Computed values

We ran detailed balance with unit sticking on optB88-vdW//rev-vdW-DF2 on Al(acac)I2* on Al-terminated Ni2Al3(10-11) (acac: acetylacetonate) (remark: the same calculation in rev-vdW-DF2 missed its lab check on binding energies; some starts fell apart, so it may be short-lived) and found that its log10 of the thermal desorption rate constant k_des in s⁻¹ at 200 °C is -12.0, its log10 of the thermal desorption rate constant k_des in s⁻¹ at 300 °C is -6.4 and its log10 of the thermal desorption rate constant k_des in s⁻¹ at 400 °C is -2.5.